{"compound": "ordered Si₀.₅Ge₀.₂₅Sn₀.₂₅", "space_group": "#51", "method": "DFT-LDA", "density of states N(E) averaged over approximately E_F ± 0.4 eV [states/eV per atom]": 0.130}
{"compound": "TiGa₃N₄ (titanium gallium nitride)", "space_group": "#221", "system": "neutral V_N (next to 4 Ga and 2 Ti), 32-atom cell", "method": "DFT (PBE)", "density of states N(E) averaged over approximately E_F ± 0.4 eV [states/eV per atom]": 0.281}
{"compound": "GeSiCSn", "space_group": "#156", "method": "LAK", "density of states N(E) averaged over approximately E_F ± 0.4 eV [states/eV per atom]": 0.035}
{"compound": "ordered Hf₀.₅Ti₀.₅Si", "space_group": "#8", "system": "Ge_Si (site 5 of 6), 12.5% Ge", "method": "DFT (PBE)", "density of states N(E) averaged over approximately E_F ± 0.4 eV [states/eV per atom]": 0.349}
{"compound": "C16 Zr2Ni", "space_group": "I4/mcm", "system": "neutral C interstitial, 24-atom cell", "method": "PW91", "density of states N(E) averaged over approximately E_F ± 0.4 eV [states/eV per atom]": 1.107}
{"compound": "TiMoN₂ (titanium molybdenum nitride)", "space_group": "#194", "system": "neutral Ti_Mo, 32-atom cell", "method": "DFT-LDA", "density of states N(E) averaged over approximately E_F ± 0.4 eV [states/eV per atom]": 0.550}
{"compound": "δ′-NbN", "space_group": "P63/mmc", "system": "P substituting for N, 12.5% P", "method": "DFT (PBE)", "density of states N(E) averaged over approximately E_F ± 0.4 eV [states/eV per atom]": 0.276}
{"compound": "SnGeSi", "space_group": "#156", "system": "Bi_Ge (next to 3 Ge and 1 Sn), 1 in 8", "method": "DFT-LDA", "density of states N(E) averaged over approximately E_F ± 0.4 eV [states/eV per atom]": 0.132}
{"compound": "SrCuSb (strontium copper antimonide)", "space_group": "#194", "method": "revPBE+D3(BJ)", "density of states N(E) averaged over approximately E_F ± 0.4 eV [states/eV per atom]": 0.128}
{"compound": "Sn2S2SeTe", "space_group": "P3m1", "system": "neutral Se-on-S antisite (site 1 of 4), 36-atom cell", "method": "PBE+D3(BJ)", "density of states N(E) averaged over approximately E_F ± 0.4 eV [states/eV per atom]": 0.257}
{"compound": "ordered Hf₀.₅Zr₀.₅SeTe", "space_group": "#10", "system": "neutral V_Hf, 24-atom cell", "method": "PBE+D3(BJ)", "density of states N(E) averaged over approximately E_F ± 0.4 eV [states/eV per atom]": 0.324}
{"compound": "Hf₄Zr₃IrSi₈ (hafnium zirconium iridium silicide)", "space_group": "#6", "method": "r2SCAN meta-GGA", "density of states N(E) averaged over approximately E_F ± 0.4 eV [states/eV per atom]": 0.376}
{"compound": "BiVS₄ (bismuth vanadium sulfide)", "space_group": "#187", "method": "DFT-LDA", "density of states N(E) averaged over approximately E_F ± 0.4 eV [states/eV per atom]": 0.695, "spin polarisation in the vicinity of the Fermi level [%]": -11.19, "largest atomic spin magnetic moment [Bohr magnetons]": 0.689}
{"compound": "ZrV₂ intermetallic", "space_group": "#141", "system": "Hf_Zr, under -1.2% of biaxial strain in the (001) plane, 1 in 8", "method": "DFT-LDA", "density of states N(E) averaged over approximately E_F ± 0.4 eV [states/eV per atom]": 1.737}
{"compound": "WRuSi (tungsten ruthenium silicide)", "space_group": "#157", "system": "Al_Si (3-fold site), 1 in 9", "method": "r2SCAN meta-GGA", "remark": "doubtful: the average over energy may be far from the value at the Fermi level itself, and can even change the other way", "density of states N(E) averaged over approximately E_F ± 0.4 eV [states/eV per atom]": 0.792}
{"compound": "PtNiAl₂ intermetallic", "space_group": "#31", "system": "Ga_Ni, 12.5% Ga", "method": "DFT (PBEsol)", "density of states N(E) averaged over approximately E_F ± 0.4 eV [states/eV per atom]": 0.365}
{"compound": "LuAu₂In intermetallic", "space_group": "#225", "method": "DFT (PBE)", "density of states N(E) averaged over approximately E_F ± 0.4 eV [states/eV per atom]": 0.374}
{"compound": "Ge₃C", "space_group": "#156", "system": "Si_Ge (site 6 of 6), 1 in 24", "method": "DFT-LDA", "remark": "doubtful", "density of states N(E) averaged over approximately E_F ± 0.4 eV [states/eV per atom]": 0.175}
{"compound": "ordered Sn₀.₂₅Ge₀.₇₅", "space_group": "#156", "method": "DFT (PBE)", "density of states N(E) averaged over approximately E_F ± 0.4 eV [states/eV per atom]": 0.121}
{"compound": "AgCu₂Al₂ intermetallic", "space_group": "#160", "system": "Ga_Al (next to 3 Ag, 6 Al and 3 Cu), 1 in 14", "method": "vdW-DF-C09", "density of states N(E) averaged over approximately E_F ± 0.4 eV [states/eV per atom]": 0.315}
{"compound": "2H-tantalum diselenide", "space_group": "#194", "method": "r2SCAN meta-GGA", "remark": "doubtful", "density of states N(E) averaged over approximately E_F ± 0.4 eV [states/eV per atom]": 0.623}
{"compound": "rock-salt hafnium nitride", "space_group": "#225", "system": "S_N, 1 in 16", "method": "DFT (PBE)", "density of states N(E) averaged over approximately E_F ± 0.4 eV [states/eV per atom]": 0.292}
{"compound": "hcp Ir", "space_group": "P63/mmc", "method": "r2SCAN meta-GGA", "density of states N(E) averaged over approximately E_F ± 0.4 eV [states/eV per atom]": 1.111}
{"compound": "CoNiSi₄ (cobalt nickel silicide)", "space_group": "#166", "system": "Pt_Co, 1 in 4", "method": "DFT (PBE)", "density of states N(E) averaged over approximately E_F ± 0.4 eV [states/eV per atom]": 0.194}